Calculated properties

MEAM (force field) gives tetragonal Fe8Co7Ni (#123) a volume per atom of 11.7 Å3/atom.

TPSS predicts that monoclinic silica (#12) (remark: doubtful: it includes the strain energy of another functional's geometry) has a ΔH_f of -2.67 eV atom⁻¹. In experiments on SiO2 (amorphous, vitreous), the formation enthalpy is -903.49 kJ/mol (298 K).

mBJ predicts that paraelectric lithium niobate (+3% biaxial strain in the (0001) plane) has a computed smallest direct gap of 3.361 eV. When unstrained LiNbO3 (R3c) is measured, the smallest direct gap is 3.9 eV (single crystal, 298 K, direct transition).

DFT-r2SCAN gives Sr2ZrTiO6 (P4/mmm) a ρ of 5.164 g/cm3, an average nearest-neighbour interatomic distance of 2.143 Å, a unit cell dimension a of 4.052 Å, a unit-cell parameter c of 8.036 Å and an average Zr-site bond length (6 nearest neighbors) of 2.052 Å.

SevenNet-l3i5 (machine-learned potential) predicts that orthorhombic Pb2TiSnO6 (#25) (+1.5% biaxial strain in the (001) plane) has a volume per atom of 13.9 Å3/atom.

MACE-MPA-0 (machine-learned potential) predicts that BaPbO2 (R-3m) has an elastic constant C44 of 3.09 GPa, a Poisson's ratio (Voigt–Reuss–Hill average) of 0.398, a longitudinal sound velocity v_l (polycrystalline) of 2.805 km s⁻¹, a polycrystalline shear wave velocity of 1.154 km s⁻¹ and a θ_D^el of 133.7 K.

DFT-PBEsol gives rhombohedral copper gallium telluride (#160) (on the lattice of CuAlTe2) an average nearest-neighbour interatomic distance of 2.548 Å and an average Ga-site bond length (4 nearest neighbors) of 2.681 Å.

PET-OMat-S+D3(BJ) (machine-learned potential) predicts that monoclinic ScInAlN3 (#12) (remark: without LO-TO splitting) has a highest Γ-point phonon frequency of 659 cm-1.